DFT results

Within HSE06 on r²SCAN geometries, a Zn atom (bonded to 6 O; 2.97 Å from the defect) at interstitial H (charge +1; as a hydroxyl; nearest metals Ga at 2.3 Å, Ga at 2.3 Å, Zn at 2.7 Å, In at 2.8 Å and Zn at 3.0 Å) in amorphous multicomponent oxide with In, Ga and Zn cations in a mole ratio of 2:1:2 (remark: such values missed their lab check; a learned potential made the glass) is found to have a zinc-67 quadrupolar coupling C_Q of 7.5 MHz.

the gas-phase dissociative electron attachment e⁻ + tBuNHNH2 → CH3C(CH2)(CH3)NHNH2 + H⁻ (parent molecule: tert-butylhydrazine) was studied in PBE0-D3(BJ)//ωB97X-D3(BJ) (remark: not checked against measurements), where its thermochemical onset at 0 K equals 3.56 eV.

gaseous InMe2(NiPr2)⁻ (doublet, anion of: (diisopropylamido)dimethylindium) was studied in ωB97X-D3(BJ), where its E$_{ZPE}$ equals 7.171 eV.

Within r²SCAN + T-matrix and Boltzmann transport, a Mg substitutional on Ga in beta-Ga$_{2}$O$_{3}$ (octahedral Ga position, defect charge -1, N$_{defect}$ = 1 x 10^20 cm^-3, carrier scattering of phonons omitted) (remark: this method missed its lab check on dopants that give free carriers; the defect's scattering is probably a little low; the longest shear waves are probably too slow) is found to have a mean phonon-defect scattering rate at 1 THz (force-constant perturbation only) of 0.027 ns⁻¹.

Within optB88-vdW//rev-vdW-DF2, the reaction Ti(N(CH3)2)CpN* + H* → TiCpN* + HN(CH3)2* on N/Ti-terminated TiN(100) (remark: this method puts whole depositions too far uphill) is found to have a ΔE$_{rxn}$ (species adsorbed separately) of 0.82 eV.

Within RPBE on rescaled r²SCAN geometries, a suspended (0001)-oriented film, 0.64 nm in thickness, of Ru (P6$_{3}$/mmc) (3 atomic layers thick, top surface covered by an ordered chlorine overlayer at 7.9 atoms nm⁻², T = 300 K, current ∥ [11$\bar{2}$0]) (remark: not checked against measurements; the adsorbed atoms are so close that they probably repel and overlap) is found to have a Sharvin conductance per width G$_{Sh}$/W at a Fermi-level offset of -0.2 eV of 11.1 G₀/nm, a Sharvin conductance per width G$_{Sh}$/W at a Fermi-level offset of -0.1 eV of 11.5 G₀/nm, a Sharvin conductance per width G$_{Sh}$/W at a Fermi-level offset of +0.1 eV of 12.0 G₀/nm and a Sharvin conductance per width G$_{Sh}$/W at a Fermi-level offset of +0.2 eV of 12.2 G₀/nm.

the process HOBr(g) + e⁻ → OH(g) + Br⁺(g) + 2e⁻ was studied in PBE0-D3(BJ)//ωB97X-D3(BJ) (remark: not checked against measurements), where its thermochemical onset at 0 K equals 13.79 eV.

the gas-phase dissociation Ta(NEt)H3 → TaH3 + NEt was studied in r²SCAN-D4//ωB97X-D3(BJ) (remark: not checked against measurements), where its BDE at 0 K equals 6.43 eV.

Within PBE0-D3(BJ), gaseous Fe(C6H6)(chd) (chd: 1,3-cyclohexadiene) is found to have a d$_{min}$(Fe-C), central atom to ligand of 1.986 angstrom, a r$_{max}$(Fe–C), central atom to ligand of 2.078 angstrom, an intrinsic atomic orbital charge on the central Fe of 0.73 e and a central-atom Fe charge from Bader charge analysis of 0.74 e.

a shorted capacitor of wurtzite GaN (0001) between Mo(110) electrodes (8 cation planes thick, bcc Mo strained to fit the film, abrupt single-domain model) was studied in LDA on r²SCAN+rVV10 geometries (remark: the same calculation in r2SCAN+rVV10 missed its lab check; a band edge is near the Fermi level in r2SCAN+rVV10, so carriers may spill into the film; includes any change in the interface's bonding), where its n-type SBH difference between polarization states (away from minus toward the electrode) equals -1.06 eV.

Within unimolecular rate theory on r²SCAN-D4//PBE0-D3(BJ), gaseous BH2N(C(CH3)(NCH(CH3)2))(CH(CH3)2) (10 Pa partial pressure, N$_{2}$ buffer gas at 100 Pa) (remark: the same calculation in ωB97M-V missed its lab check on main-group rates; faster routes may be missing) is found to have a log k upper limit (base 10, k in s⁻¹) for total one-step unimolecular decomposition at 100 °C of -15.4, a log k upper limit (base 10, k in s⁻¹) for total one-step unimolecular decomposition at 200 °C of -8.3, a log k upper limit (base 10, k in s⁻¹) for total one-step unimolecular decomposition at 300 °C of -3.6, a log k upper limit (base 10, k in s⁻¹) for total one-step unimolecular decomposition at 400 °C of -0.3 and a temperature at which the upper bound on the total single-step unimolecular decomposition rate constant reaches 0.01 s⁻¹ of 345 °C.

the gas-phase dissociative ionization e⁻ + MoCl4(NEtMe) → MoCl4 + NEtMe⁺ (rearranged) + 2 e⁻ was studied in B2GP-PLYP-D3(BJ)//ωB97X-D3(BJ) (remark: not checked against measurements), where its thermochemical onset at 0 K equals 7.29 eV.